First-principles data

DD-RSH-CAM run on rhombohedral LiNbO₃ in R3c, P in an interstitial position (Pᵢ) (remark: a lower state may be missing; this method missed its lab check on levels) finished: emission width at 300 K (hole capture at charge +2) = 0.67 eV
PBE0-D3(BJ) run on gaseous GaEt3(NMe3) finished: dipole moment = 4.17 D, HOMO energy = -6.22 eV, theoretical HOMO-LUMO gap = 5.83 eV, zero-point energy = 833.6 kJ/mol, standard entropy at 298 K = 558 J/(mol K), harmonic wavenumber of the strongest infrared band = 3017 cm-1
r²SCAN-D4//PBE0-D3(BJ) run on gas-phase reaction BiH2(OiPr) → BiH + iPrOH (remark: not checked against measurements; spin-orbit coupling is treated only roughly) finished: reaction enthalpy at 298 K = 3.1 kJ/mol
r²SCAN+rVV10 run on AlMe3 adsorbed on amorphous SiO2 with 4.1 Si-CH3 per nm², coverage 0.69 × 10¹⁴ cm⁻², molecular state (remark: not checked against measurements; one small patch, and a learned potential made the glass; at best metastable, as a reacted form is lower in r2SCAN+rVV10) finished: adsorption energy (against half a free Al2Me6 molecule) = -0.25 eV